{"compound": "gaseous SnCl3(thf)", "system": "name: trichloro(tetrahydrofuran)tin", "method": "ωB97M-V//ωB97X-D3(BJ)", "remark": "not checked against measurements", "EA (adiabatic, anion made up of loosely associated fragments) [eV]": 3.79}
{"compound": "gaseous WSF", "system": "name: fluorosulfidotungsten", "method": "CCSD(T)//ωB97X-D3(BJ)", "remark": "not checked against measurements; a ground state's spin is unsure", "EA (adiabatic) [eV]": 2.02, "anion vertical detachment energy [eV]": 2.09}
{"compound": "gaseous CuCl(NMe3)", "system": "name: chloro(trimethylamine)copper", "method": "ωB97M-V//ωB97X-D3(BJ)", "remark": "not checked against measurements; the ion is at best metastable; a dipole-bound anion wouldn't show in this basis", "EA (adiabatic) [eV]": -0.45}
{"compound": "gaseous SbClI", "system": "name: chloroiodoantimony", "method": "ωB97M-V//ωB97X-D3(BJ)", "remark": "not checked against measurements; a ground state's spin is unsure", "EA (adiabatic) [eV]": 1.99}